Simulation summary

Compound  Symmetry  System  Functional  Cell parameter a [Å]  Cell parameter along the c axis [Å]  Mean distance between the dopant and its 4 nearest neighbours [Å]  Volumetric strain based on volume per atom [%]
NiAl<sub>2</sub>O<sub>4</sub>  I4<sub>1</sub>/amd, tetragonal  hafnium on the nickel site, 1 in 4  PBEsol  5.805  8.052  1.956  3.304